compound, space group, theory, result
AgKRbAs, "Ama2, orthorhombic", hybrid DFT (HSE06), calculated lowest direct bandgap 1.91 eV; calculated electronic band gap Eg with SOC included 1.83 eV
Ga2BiKI6, "R3, rhombohedral", r2SCAN+rVV10, shortest Bi–I bond length 3.07 angstrom; shortest Ga–I bond length 3.14 angstrom; shortest K–I bond length 3.46 angstrom
InAgScY, "F-43m, cubic", DFT (r2SCAN), Y 4d PDOS at EF (states/eV/Y atom) 0.88; Sc 3d PDOS at EF (states/eV/Sc atom) 1.19; Ag 4d PDOS at EF (states/eV/Ag atom) 0.063; In 5s PDOS at EF (states/eV/In atom) 0.006; In 5p PDOS at EF (states/eV/In atom) 0.11
AgNd3SiS7, "P63, hexagonal", DFT (r2SCAN), EFG tensor eigenvalue Vzz for Ag 16.9 ×10²¹ V/m²; ηQ(Ag) 0.00; EFG tensor eigenvalue Vzz for Si -1.05 ×10²¹ V/m²; ηQ(Si) 0.00
Mg14ScY, "P4/mmm, tetragonal", DFT (r2SCAN), mean Bader charge on yttrium atoms 0.84 e; mean Bader charge on scandium atoms 0.86 e; mean Bader charge on magnesium atoms -0.12 e
CH6Br3CaP, "P1, triclinic", r2SCAN+rVV10, n(C 2p) per atom summed over filled states 3.5; n(P 3p) per atom summed over filled states 2.9; n(H 1s) per atom summed over filled states 0.7; occupied H 1s band center relative to the valence band maximum -5.32 eV; n(Br 4p) per atom summed over filled states 5.7; occupied Br 4p band center relative to the valence band maximum -0.86 eV
LuTlCs2F6, "Fm-3m, cubic", DFT (r2SCAN), V/N 21.9 Å^3/atom
NpIn2Br8, "C2/m, monoclinic", r2SCAN+rVV10, net spin moment 0.27 μB per atom
Al2Ba3Ge4, "C2/m, monoclinic", DFT (r2SCAN), B0 46 GPa
C12H18Cd3N12O2S4, "P-1, triclinic", r2SCAN+rVV10, E_hull 223 meV/atom; crystal binding energy relative to isolated atoms 4.36 eV/atom; theoretical density 2.41 g/cm^3
U2LaO7, "P21/m, monoclinic", r2SCAN+U, magnetization 0.086 T
MgPt2Zn, I4/mmm, DFT (r2SCAN), Pt 5d PDOS at EF (states/eV/Pt atom) 0.17; Zn 3d PDOS at EF (states/eV/Zn atom) 0.006